Calculated properties

Compound, System, Functional, θ_max(C–Mn–Si) [°]
gaseous Mn(SiH3)(CO)4, name: tetracarbonyl(silyl)manganese, ωB97X-D3(BJ), 175